With r2SCAN, we obtain for an O atom (bonded to 1 In, 1 Ga and 1 Zn; to 2 In, 1 Ga and 1 Zn without the defect; 3.49 Å from the defect) at interstitial H (charge +1; as a hydroxyl; nearest metals Zn at 2.3 Å, Zn at 2.3 Å, In at 2.6 Å, Ga at 2.8 Å and In at 3.0 Å) in amorphous indium gallium zinc oxide with an atomic ratio of In:Ga:Zn = 2:1:1 (remark: not checked against measurements; a learned potential made the glass; without the cell's charged background, about 0.2 eV higher per unit of positive charge; with the core hole its sign may differ) an initial-state O 1s core-level binding energy shift relative to the O average in the defect-free film of 0.73 eV and a ΔE_B(O 1s, initial state) with respect to the same site in the defect-free cell of 0.18 eV.
Calculations on an O atom (bonded to 2 Ga and 1 Zn; 2.75 Å from the defect) (the higher in shift of 2 such) at an O vacancy (charge +2; the missing O was bonded to 1 Ga and 2 Zn; nearest metals Zn at 2.1 Å, Ga at 2.5 Å, Zn at 2.5 Å, Ga at 2.6 Å and Ga at 3.7 Å) in amorphous Ga-Zn-O with Ga:Zn = 1:2 with r2SCAN (remark: not checked against measurements; a learned potential made the glass; without the cell's charged background, about 0.2 eV higher per unit of positive charge; with the core hole its sign may differ) yield an initial-state O 1s core-level binding energy shift relative to the O average in the defect-free film of 0.43 eV and a ΔE_B(O 1s, initial state) with respect to the same site in the defect-free cell of 0.20 eV.
With r2SCAN, we obtain for an O atom (bonded to 3 In; 2.93 Å from the defect) at an O vacancy holding two H (charge +2; as one H on metal and a hydroxyl; the missing O was bonded to 1 In, 1 Ga and 2 Zn; nearest metals Ga at 1.8 Å, In at 2.1 Å, Zn at 2.4 Å, Zn at 2.5 Å and In at 3.5 Å) in a-InGaZnO4 obtained at a quenching rate of 270 K ps⁻¹ (remark: not checked against measurements; a learned potential made the glass; without the cell's charged background, about 0.2 eV higher per unit of positive charge; with the core hole its sign may differ) an initial-state O 1s core-level binding energy shift relative to the O average in the defect-free film of 0.20 eV and a ΔE_B(O 1s, initial state) with respect to the same site in the defect-free cell of 0.31 eV.
Calculations on an O atom (bonded to 4 Zn; 3.72 Å from the defect) at interstitial H (charge -1; as a hydroxyl; nearest metals Zn at 2.4 Å, Zn at 2.5 Å, Zn at 2.5 Å, Zn at 2.5 Å and Zn at 2.6 Å) in amorphous In-Zn-O with In:Zn = 1:5 with r2SCAN (remark: not checked against measurements; a learned potential made the glass; it may ionize in a larger cell; metals trap two of the electrons, and in HSE06 such forms are almost never as stable as charge +1; without the cell's charged background, about 0.2 eV higher per unit of positive charge; with the core hole its sign may differ) yield an initial-state O 1s core-level binding energy shift relative to the O average in the defect-free film of -0.53 eV and a ΔE_B(O 1s, initial state) with respect to the same site in the defect-free cell of -0.02 eV.
Calculations on the model's only O atom bonded to two Ga and one In in the amorphous InGaZn4O7 in a stack of amorphous Al2O3 on amorphous InGaZn4O7 with PBEsol on HSE06 geometries (remark: atoms' shifts narrowly missed their lab check; one small model of the interface) yield an O 1s ΔBE (initial state) vs. the a-InGaZn4O7 interior average of -0.09 eV.
With r2SCAN, we obtain for an O atom (bonded to 2 In, 1 Ga and 1 Zn; 3.83 Å from the defect) at an O vacancy holding one H (charge +1; as H on metal; the missing O was bonded to 3 In; nearest metals In at 2.1 Å, In at 2.1 Å, In at 2.1 Å, Ga at 3.5 Å and In at 3.8 Å) in amorphous indium gallium zinc oxide with an atomic ratio of In:Ga:Zn = 3:1:1 (remark: not checked against measurements; a learned potential made the glass; without the cell's charged background, about 0.2 eV higher per unit of positive charge; with the core hole its sign may differ) an initial-state O 1s core-level binding energy shift relative to the O average in the defect-free film of 0.21 eV and a ΔE_B(O 1s, initial state) with respect to the same site in the defect-free cell of -0.03 eV.
Calculations on an O atom (bonded to 2 In and 1 Ga; 3.17 Å from the defect) at interstitial H (charge -1; as H on metal; nearest metals Zn at 1.7 Å, In at 1.9 Å, Zn at 2.3 Å, Zn at 2.9 Å and Ga at 3.1 Å) in amorphous indium gallium zinc oxide with an atomic ratio of In:Ga:Zn = 1:1:2 with r2SCAN (remark: not checked against measurements; a learned potential made the glass; usually not the lowest form at this charge; includes a lasting rearrangement of the glass; without the cell's charged background, about 0.2 eV higher per unit of positive charge; with the core hole its sign may differ) yield an initial-state O 1s core-level binding energy shift relative to the O average in the defect-free film of -0.46 eV and a ΔE_B(O 1s, initial state) with respect to the same site in the defect-free cell of -0.20 eV.
Calculations on an O atom (bonded to 2 In and 1 Zn; to 1 In, 1 Ga and 1 Zn without the defect; 2.91 Å from the defect) at an O vacancy holding one H (charge -1; as H on metal; the missing O was bonded to 1 In, 2 Ga and 1 Zn; nearest metals Zn at 1.8 Å, In at 2.2 Å, Ga at 2.4 Å, Ga at 3.1 Å and Zn at 3.4 Å) in amorphous indium gallium zinc oxide with an atomic ratio of In:Ga:Zn = 1:2:1 with r2SCAN (remark: not checked against measurements; a learned potential made the glass; it may ionize in a larger cell; metals trap two of the electrons, and in HSE06 such forms are almost never as stable as charge +1; without the cell's charged background, about 0.2 eV higher per unit of positive charge; with the core hole its sign may differ) yield an initial-state O 1s core-level binding energy shift relative to the O average in the defect-free film of -0.85 eV and a ΔE_B(O 1s, initial state) with respect to the same site in the defect-free cell of -0.29 eV.
Calculations on an O atom (bonded to 3 In and 1 Ga; 3.15 Å from the defect) at interstitial H (charge +1; as a hydroxyl; nearest metals In at 2.6 Å, In at 2.7 Å, In at 2.8 Å, Ga at 2.8 Å and In at 2.9 Å) in amorphous indium gallium zinc oxide with an atomic ratio of In:Ga:Zn = 3:1:2 with r2SCAN (remark: not checked against measurements; a learned potential made the glass; without the cell's charged background, about 0.2 eV higher per unit of positive charge; with the core hole its sign may differ) yield an initial-state O 1s core-level binding energy shift relative to the O average in the defect-free film of -0.14 eV and a ΔE_B(O 1s, initial state) with respect to the same site in the defect-free cell of 0.06 eV.
Calculations on an O atom (bonded to 1 In and 2 Ga; 3.38 Å from the defect) at interstitial H (charge +1; as a hydroxyl; nearest metals Ga at 2.5 Å, Zn at 2.7 Å, In at 2.8 Å, Ga at 3.4 Å and Ga at 3.4 Å) in amorphous indium gallium zinc oxide with an atomic ratio of In:Ga:Zn = 1:3:2 with r2SCAN (remark: not checked against measurements; a learned potential made the glass; without the cell's charged background, about 0.2 eV higher per unit of positive charge; with the core hole its sign may differ) yield an initial-state O 1s core-level binding energy shift relative to the O average in the defect-free film of 0.14 eV and a ΔE_B(O 1s, initial state) with respect to the same site in the defect-free cell of 0.07 eV.
Calculations on an O atom (neighbours Zn at 1.95 Å (which has 4 O), Zn at 2.02 Å (4 O), In at 2.14 Å (5 O), In at 2.35 Å (5 O)) in amorphous indium gallium zinc oxide with an atomic ratio of In:Ga:Zn = 2:1:3 (defect-free, melt-quenched sample 2) with r2SCAN (remark: not checked against measurements; a learned potential made the glass) yield an initial-state O 1s core-level binding energy shift relative to the O average in the defect-free film of 0.45 eV.
With r2SCAN, we obtain for an O atom (neighbours Zn at 2.05 Å (which has 4 O), In at 2.09 Å (6 O), In at 2.09 Å (6 O), In at 2.19 Å (6 O)) in amorphous In-Zn-O with In:Zn = 5:1 (defect-free, melt-quenched sample 2) (remark: not checked against measurements; a learned potential made the glass) an initial-state O 1s core-level binding energy shift relative to the O average in the defect-free film of 0.01 eV.
Calculations on an O atom (bonded to 3 In and 1 Zn; 3.38 Å from the defect) at interstitial H (charge -1; as H on metal; nearest metals Zn at 1.7 Å, In at 1.8 Å, Zn at 3.0 Å, In at 3.2 Å and In at 3.3 Å) in amorphous In-Zn-O with In:Zn = 2:1 with r2SCAN (remark: not checked against measurements; a learned potential made the glass; usually not the lowest form at this charge; without the cell's charged background, about 0.2 eV higher per unit of positive charge; with the core hole its sign may differ) yield an initial-state O 1s core-level binding energy shift relative to the O average in the defect-free film of 0.00 eV and a ΔE_B(O 1s, initial state) with respect to the same site in the defect-free cell of 0.00 eV.
Calculations on an O atom (bonded to 2 In and 1 Ga; 3.36 Å from the defect) at interstitial H (charge +1; as a hydroxyl; nearest metals Ga at 2.2 Å, Ga at 2.5 Å, Ga at 2.7 Å, In at 2.8 Å and Ga at 3.3 Å) in amorphous indium gallium zinc oxide with an atomic ratio of In:Ga:Zn = 2:2:1 with r2SCAN (remark: not checked against measurements; a learned potential made the glass; without the cell's charged background, about 0.2 eV higher per unit of positive charge; with the core hole its sign may differ) yield an initial-state O 1s core-level binding energy shift relative to the O average in the defect-free film of -0.50 eV and a ΔE_B(O 1s, initial state) with respect to the same site in the defect-free cell of 0.02 eV.
With r2SCAN, we obtain for an O atom (bonded to 3 In and 1 Zn; 2.98 Å from the defect) at an O vacancy holding one H (charge +1; as H on metal; the missing O was bonded to 3 In; nearest metals In at 2.1 Å, In at 2.2 Å, In at 2.4 Å, In at 3.1 Å and In at 3.2 Å) in amorphous indium gallium zinc oxide with an atomic ratio of In:Ga:Zn = 4:2:3 (remark: not checked against measurements; a learned potential made the glass; without the cell's charged background, about 0.2 eV higher per unit of positive charge; with the core hole its sign may differ) an initial-state O 1s core-level binding energy shift relative to the O average in the defect-free film of 0.01 eV and a ΔE_B(O 1s, initial state) with respect to the same site in the defect-free cell of 0.22 eV.
Calculations on an O atom (bonded to 1 In and 2 Ga; 2.78 Å from the defect) at an O vacancy holding one H (charge +1; as H on metal; the missing O was bonded to 1 In and 3 Ga; nearest metals Ga at 1.8 Å, In at 2.0 Å, Ga at 2.5 Å, Ga at 2.7 Å and Ga at 3.0 Å) in amorphous In-Ga-O with In:Ga = 1:1 with r2SCAN (remark: not checked against measurements; a learned potential made the glass; without the cell's charged background, about 0.2 eV higher per unit of positive charge; with the core hole its sign may differ) yield an initial-state O 1s core-level binding energy shift relative to the O average in the defect-free film of 0.02 eV and a ΔE_B(O 1s, initial state) with respect to the same site in the defect-free cell of 0.16 eV.
Calculations on an O atom (bonded to 1 In and 3 Zn; 3.28 Å from the defect) at an O vacancy (charge 0; the missing O was bonded to 4 Zn; nearest metals Zn at 1.5 Å, Zn at 1.8 Å, Zn at 1.9 Å, Zn at 3.2 Å and Zn at 3.3 Å) in amorphous In-Ga-Zn oxide (In:Ga:Zn = 1:1:4) with r2SCAN (remark: not checked against measurements; a learned potential made the glass; with the core hole its sign may differ) yield an initial-state O 1s core-level binding energy shift relative to the O average in the defect-free film of -0.10 eV and a ΔE_B(O 1s, initial state) with respect to the same site in the defect-free cell of 0.06 eV.
With r2SCAN, we obtain for an O atom (bonded to 3 Ga; 3.59 Å from the defect) at interstitial H (charge -1; as H on metal; nearest metals Ga at 1.6 Å, Ga at 1.7 Å, Ga at 2.5 Å, Ga at 2.6 Å and Ga at 3.2 Å) in amorphous-phase Ga2O3 (remark: not checked against measurements; a learned potential made the glass; usually not the lowest form at this charge; without the cell's charged background, about 0.2 eV higher per unit of positive charge; with the core hole its sign may differ) an initial-state O 1s core-level binding energy shift relative to the O average in the defect-free film of 0.03 eV and a ΔE_B(O 1s, initial state) with respect to the same site in the defect-free cell of 0.05 eV.
Calculations on an O atom (bonded to 3 In and 1 Ga; to 2 In, 1 Ga and 1 Zn without the defect; 3.64 Å from the defect) at an O vacancy (charge 0; the missing O was bonded to 2 In and 1 Ga; nearest metals In at 1.7 Å, In at 1.8 Å, Ga at 2.2 Å, In at 3.6 Å and Zn at 3.8 Å) in amorphous indium gallium zinc oxide with an atomic ratio of In:Ga:Zn = 10:1:1 with r2SCAN (remark: not checked against measurements; a learned potential made the glass; it may ionize in a larger cell; with the core hole its sign may differ) yield an initial-state O 1s core-level binding energy shift relative to the O average in the defect-free film of -0.13 eV and a ΔE_B(O 1s, initial state) with respect to the same site in the defect-free cell of -0.07 eV.
With r2SCAN, we obtain for an O atom (bonded to 2 In and 2 Zn; to 3 In and 2 Zn without the defect; 3.99 Å from the defect) at an O vacancy (charge +2; the missing O was bonded to 1 In and 3 Zn; nearest metals Zn at 2.1 Å, In at 2.2 Å, Zn at 2.3 Å, Zn at 2.4 Å and In at 3.4 Å) in amorphous In-Zn oxide (In:Zn = 1:3) (remark: not checked against measurements; a learned potential made the glass; includes a lasting rearrangement of the glass; without the cell's charged background, about 0.2 eV higher per unit of positive charge; with the core hole its sign may differ) an initial-state O 1s core-level binding energy shift relative to the O average in the defect-free film of -0.12 eV and a ΔE_B(O 1s, initial state) with respect to the same site in the defect-free cell of -0.27 eV.
With r2SCAN, we obtain for an O atom (neighbours In at 2.10 Å (which has 6 O), In at 2.12 Å (6 O), In at 2.17 Å (6 O), In at 2.21 Å (5 O)) in amorphous-phase In2O3 (defect-free, melt-quenched sample 1) (remark: not checked against measurements; a learned potential made the glass) an initial-state O 1s core-level binding energy shift relative to the O average in the defect-free film of 0.42 eV.
Calculations on an O atom (bonded to 1 In, 1 Ga and 1 Zn; 3.26 Å from the defect) at an O vacancy holding one H (charge +1; as H on metal; the missing O was bonded to 2 In, 1 Ga and 1 Zn; nearest metals Zn at 1.9 Å, In at 2.2 Å, Ga at 2.4 Å, In at 2.6 Å and Zn at 3.1 Å) in amorphous indium gallium zinc oxide with an atomic ratio of In:Ga:Zn = 2:1:2 with r2SCAN (remark: not checked against measurements; a learned potential made the glass; without the cell's charged background, about 0.2 eV higher per unit of positive charge; with the core hole its sign may differ) yield an initial-state O 1s core-level binding energy shift relative to the O average in the defect-free film of 0.09 eV and a ΔE_B(O 1s, initial state) with respect to the same site in the defect-free cell of 0.06 eV.
Calculations on an O atom (bonded to 4 In; 2.96 Å from the defect) at interstitial H (charge +1; as a hydroxyl; nearest metals In at 2.4 Å, Ga at 2.7 Å, In at 2.7 Å, In at 2.8 Å and In at 2.9 Å) in amorphous In-Ga oxide (In:Ga = 3:1) with r2SCAN (remark: not checked against measurements; a learned potential made the glass; without the cell's charged background, about 0.2 eV higher per unit of positive charge; with the core hole its sign may differ) yield an initial-state O 1s core-level binding energy shift relative to the O average in the defect-free film of -0.24 eV and a ΔE_B(O 1s, initial state) with respect to the same site in the defect-free cell of 0.14 eV.
With r2SCAN, we obtain for an O atom (bonded to 4 Zn; 3.92 Å from the defect) at an O vacancy (charge +2; the missing O was bonded to 4 Zn; nearest metals Zn at 2.3 Å, Zn at 2.7 Å, Zn at 2.8 Å, Zn at 3.4 Å and Zn at 3.7 Å) in amorphous Ga-Zn oxide (Ga:Zn = 1:5) (remark: not checked against measurements; a learned potential made the glass; without the cell's charged background, about 0.2 eV higher per unit of positive charge; with the core hole its sign may differ) an initial-state O 1s core-level binding energy shift relative to the O average in the defect-free film of 0.02 eV and a ΔE_B(O 1s, initial state) with respect to the same site in the defect-free cell of 0.23 eV.